{"compound": "SiO2 (silica)", "space_group": "Pna2_1, No. 33", "system": "neutral oxygen-site vacancy (site 2 of 2), in the silicon-rich limit, using a cell of 24 atoms", "method": "DFT (PBE)", "E_form [eV]": 0.91}
{"compound": "hexagonal tantalum disilicide", "method": "DFT (PBE)", "mean density of states in a window of roughly ±0.4 eV centred on E_F [states/eV per atom]": 0.294}
{"compound": "WMoSeTe3", "space_group": "P3m1, No. 156", "system": "neutral tellurium-site vacancy (site 1 of 3), supercell size: 24 atoms", "method": "HSE06@PBE", "computed max. energy gap near E_F [eV]": 0.759, "computed gap between the highest occupied and lowest unoccupied levels [eV]": 0.759}
{"compound": "InScZnO4", "space_group": "R3m", "system": "(11-20) surface, 8.5 Å film", "method": "r2SCAN meta-GGA", "remark": "doubtful: it includes the strain energy of another functional's geometry", "surface energy per unit area [J/m2]": 1.22}
{"compound": "delta-TaNi3(100)", "system": "d_slab = 8.5 Å", "method": "DFT (PBE)", "work function Φ [eV]": 4.80}
{"compound": "Mg3ZnCd2Te6", "space_group": "P31m", "method": "PET-OMat-S (machine-learned potential)", "formation energy per atom [eV per atom]": -0.67}
{"compound": "In3AuSn", "space_group": "Cm", "system": "(010) surface, 7.0 Å film", "method": "WC", "mean density of states in a window of roughly ±0.2 eV centred on E_F [states/eV per atom]": 0.398}
{"compound": "NiAl2", "space_group": "P-3m1, No. 164", "system": "zinc replacing aluminum, 1-in-18 replacement", "method": "DFT-LDA", "substitution energy [eV]": 0.41}